DFT results

HSE06 hybrid DFT run on SrPdF6 (space group R-3) finished: calculated least direct gap = 4.43 eV, calculated band gap with spin-orbit coupling = 4.32 eV